DFT results

Within r2SCAN meta-GGA, Ta3SrAg3O10 [Fmm2] is found to have a magnetic moment of 0.00 μB/atom.
ordered Hg0.2Cd0.8Se [P3m1] was studied in r²SCAN+rVV10, where its magnetic moment equals 0.00 μB/atom.
VZn [Pm-3m] was studied in DFT (PBE), where its magnetic moment equals 0.00 μB/atom.
VMgO3 [R-3] was studied in DFT (PBEsol), where its magnetic moment equals 0.20 μB/atom.